Simulation summary

Pb3Sn2Se2Te3 (space group R3m), (11-20) surface, 6.6 Å film by r²SCAN -> calculated minimum vertical band gap 0.784 eV
tetragonal Sn3La6O2 (space group #139) by PBEsol -> cell volume per atom 28.1 Å3/atom
orthorhombic AuAsTe (space group #29), atomically thin sheet, 2-layer-thick film by optB88-vdW -> E_vac − E_CBM 4.27 eV
tetragonal AlNi3Ca2Si4 (space group #115), Sn substitutional on Al, sublattice concentration 1/4 by HSE06 (remark: doubtful: it includes the strain energy of another functional's geometry) -> substitution energy 0.94 eV